* amorphous Ga-Zn-O with Ga:Zn = 2:1, Ga atom (bonded to 6 O; to 4 O without the defect; 3.06 Å from the defect) at interstitial H (charge -1; as a hydroxyl; nearest metals Ga at 2.2 Å, Ga at 2.2 Å, Zn at 2.4 Å, Ga at 2.9 Å and Ga at 3.1 Å): DFT-r2SCAN (remark: such values missed their lab check; a learned potential made the glass; metals trap two of the electrons) ⁷¹Ga quadrupole coupling constant (C_Q) -15.9 MHz, EFG tensor asymmetry 0.71